First-principles data

* CaMgNb2O6 (P42/nmc, tetragonal), double counting: following, bands: pbesol, kelvin: 600: PBEsol+DMFT at 600 K, paramagnetic calculated paramagnetic-phase band gap from dynamical mean-field theory 0.0 eV, DFT+DMFT mass enhancement factor 1.48, DMFT Sommerfeld coefficient Cel/T per formula unit 18.7 mJ/(mol K²), largest long-lived local moment of the paramagnet along a single axis from dynamical mean-field theory 0.38 Bohr magnetons, largest equal-time local moment ⟨m_z²⟩^(1/2) from dynamical mean-field theory (DMFT) 1.50 Bohr magnetons
* LiCo4CuSi2 (P4/mmm, tetragonal): DFT-r2SCAN shear modulus G 119 GPa, Young's modulus of elasticity 288 GPa
* CrTeI (R3m, rhombohedral): r²SCAN+rVV10 bulk modulus B0 26 GPa
* Zn3Ge3N2 (P1, triclinic): the learned potential PET-MAD, at its own relaxed structure and not DFT's equilibrium volume predicted by a machine-learned interatomic potential 15.35 Å3/atom, MLIP formation energy (MLIP-relaxed structures) -0.046 eV atom⁻¹, energy relative to competing phases from a machine-learning potential at its own optimized geometries 127 meV atom⁻¹
* LiMg2Cr8GaC4 (Ama2): DFT-r2SCAN mass density 5.03 g cm⁻³, decomposition energy (negative if stable) 120 meV atom⁻¹, E_coh 4.07 eV atom⁻¹, density of states at the Fermi energy 0.27 per eV per atom
* V2GeAs (P21/m, monoclinic): DFT-r2SCAN calculated band gap 0.00 eV
* Ag4ZnS3 (P21): r²SCAN+rVV10 mass density 6.56 g cm⁻³, decomposition energy (negative if stable) 24 meV atom⁻¹, E_coh 3.25 eV atom⁻¹
* Co12Rh13H7 (R-3m, rhombohedral): DFT-r2SCAN maximum atomic magnetic moment μ_max 2.05 Bohr magnetons, saturation magnetization 1.14 T, magnitude of the spin polarization at the Fermi level 58 %, lowest energy among non-FM spin configurations, referenced to FM 109 meV per magnetic atom
* La2HfO5 (C2/c, monoclinic): DFT-r2SCAN bulk modulus B0 142 GPa
* Mg4Ti3VN8 (R-3m, rhombohedral), (01-12) face: DFT-r2SCAN surface energy 1.10 J/m^2
* wurtzite-derived Mg2SbN3: DFT-r2SCAN bulk modulus B0 125 GPa
* MnInAl2 (P4/nmm, tetragonal): DFT-r2SCAN formation energy per atom -0.16 eV atom⁻¹
* RbLiAg2Cl4 (I222, orthorhombic): DFT-HSE06 calculated band gap 2.91 eV
* Li5BiO (P21, monoclinic): DFT-r2SCAN formation energy per atom -1.19 eV atom⁻¹
* Mn11W3N14 (C2, monoclinic), (1 0 1) face: DFT-r2SCAN E_vac − EF 4.07 eV
* Y2PtO5 (P3m1, trigonal): DFT-r2SCAN mean atomic volume 12.9 Å3/atom
* FePd6 (C2/m, monoclinic): PBEsol+DMFT at 600 K with a fixed double counting relative DMFT spectral weight of the magnetic ions at the poorer gap edge (taken as 0 for no gap or a gap set by a wide band) 0.00 %
* pyrochlore cadmium osmate: DFT-r2SCAN formation energy per atom -1.24 eV atom⁻¹
* Ru3O4 (P21/c): DFT-r2SCAN calculated band gap 0.00 eV
* BaIr2 (P4332, cubic): DFT-r2SCAN mean atomic volume 25.6 Å3/atom
* Ag5AlS4 (P212121, orthorhombic): r²SCAN+rVV10 total magnetic moment per atom 0.00 Bohr magnetons per atom
* YMn2Al2B (P4/mmm, tetragonal): DFT-r2SCAN (remark: the magnetic order is undecided) maximum atomic magnetic moment μ_max 1.77 Bohr magnetons, saturation magnetization 0.00 T, magnitude of the spin polarization at the Fermi level 0.00 %, lowest energy among non-FM spin configurations, referenced to FM -3 meV per magnetic atom
* Ti6IrCu (F4132, cubic): DFT-r2SCAN mass density 7.21 g cm⁻³, decomposition energy (negative if stable) 13 meV atom⁻¹, E_coh 5.23 eV atom⁻¹, density of states at the Fermi energy 0.80 per eV per atom
* SrMgPF (Pnma, orthorhombic): DFT-r2SCAN mean atomic volume 21.0 Å3/atom